First-principles data

[r2SCAN-D4//ωB97X-D3(BJ)] the product complex of the gas-phase abstraction MoOF4 + H → MoOF3 + HF, doublet (remark: not checked against measurements): relative enthalpy ΔH at 298 K (isolated reactants taken as zero) = -142.0 kJ mol⁻¹
[HSE06-D3(BJ)//r2SCAN+rVV10] bare Si(100), with buckled dimers (p(2×2)), reaction SiCl4 → SiCl3* + Cl* (dissociative adsorption), simulation box cross-sectional area: 1.18 nm2 (remark: not checked against measurements): ΔE_ads of the pre-reaction complex (negative when bound) = -0.62 eV, reaction energy relative to the separated reactants = -2.47 eV, reaction energy (from the separated reactants to the product, at the best site found) = -2.82 eV
[r2SCAN+rVV10] a free-standing (110) film of 6 cation layers cut from tetragonal (P42/nmc) HfO2, indexed on a 3.6 × 3.6 × 5.2 Å cell, bare, held to its symmetry (remark: not checked against measurements; keeps its phase only while its symmetry is held): mean bond distance from surface O to its 2 nearest-neighbor cations = 2.03 Å, Bader partial charge averaged over surface oxygen atoms bridging 2 cations = -1.27 e, mean bond distance from surface O to its 4 nearest-neighbor cations = 2.24 Å, Bader partial charge averaged over surface oxygen atoms bridging 4 cations = -1.34 e
[RPBE//rev-vdW-DF2] reaction Ru(C6H6)(tmm)* → Ru(cyclo[CCHCHCHCHCH])(tmm)* + H* on Ru(0001), tmm: trimethylenemethane (remark: the reactant is unbound in this method, so this means little): reaction barrier measured from the adsorbed reactant = 0.75 eV
[LAK] Ir7 La2 in R3̄m, r2SCAN-relaxed structure: Sharvin conductance per unit area through the (0001) plane = 0.374 ×10¹⁵ S/m², Sharvin conductance per unit area through the (101̄0) plane = 0.484 ×10¹⁵ S/m², Sharvin conductance per unit area through the (112̄0) plane = 0.492 ×10¹⁵ S/m², Sharvin conductance per unit area through the (101̄1) plane = 0.484 ×10¹⁵ S/m²
[transition-state theory on optB88-vdW//r2SCAN+rVV10] bare W(110), pentakis(dimethylamido)tantalum adsorbed on a full inhibitor layer of bis(dimethylamino)dimethylsilane (bound by SiMe2(NMe2)2 → SiC4H12N* + C2H6N*; 1.3 per nm²), less one molecule per cell,, 1.48 nm² cell, gas at 10 Pa (remark: not checked against measurements; its electronic state is in doubt; with estimated vibrations): common logarithm of the fraction of sites occupied by the intact molecule at equilibrium at 250 °C, disregarding reactions = -3.8
[transition-state theory on r2SCAN+rVV10 (no better than guessing on published processes)] bare TiN(100) versus amorphous Si3N4 with 4.3 NH2 and 4.3 NH per nm², initial uptake of bis(ethylcyclopentadienyl)ruthenium after the inhibitor ethanol (100 Pa; a full layer wherever it stays), precursor at 10 Pa (remark: this method missed its lab check on sticking probabilities; first steps on ideal surfaces, not a film's selectivity; one patch of a glass that a learned potential made; the slab has a lower form; this approach missed its lab check on selectivity; uptake on Si3N4 is rough; uptake on TiN(100) is rough): base-10 logarithm of the TiN(100)-to-Si₃N₄ uptake rate ratio at 150 °C = -0.4, base-10 logarithm of the TiN(100)-to-Si₃N₄ uptake rate ratio at 250 °C = -0.2, base-10 logarithm of the TiN(100)-to-Si₃N₄ uptake rate ratio at 350 °C = -0.1
[harmonic transition-state theory on RPBE//rev-vdW-DF2] C₂H₂* + O* -> CHC* + OH* on Rh (111): log10 of the forward reaction rate per site in s⁻¹ at unit coverages and 200 °C = -4.4, log10 of the forward reaction rate per site in s⁻¹ at unit coverages and 300 °C = -1.2, log10 of the forward reaction rate per site in s⁻¹ at unit coverages and 400 °C = 1.0, log10(k_rev/s⁻¹) at 300 °C, per site at unit coverages = 3.9